Calculated properties

According to HSE06, a C atom (bonded to 3 C at 1.45 to 1.54 Å; 1.4 Å from the defect's centre; 1.3 Å into the 4H-SiC from the interface at the Si face (0001) of 4H-SiC) at a regular C-C bond with added 2 F (charge +1; spin moment 1 μB; 0.1 Å into the 4H-SiC from the interface at the Si face (0001) of 4H-SiC) in a stack of SiO₂/4H-SiC stack with (0001) and (000-1) interfaces (model 4) (remark: one small model of the interface; the passivant doesn't stay bonded at the defect; a bond of the stack has broken; the named bond stays whole, and another breaks) has a ground-state C partial charge from intrinsic atomic orbitals of 0.24 e.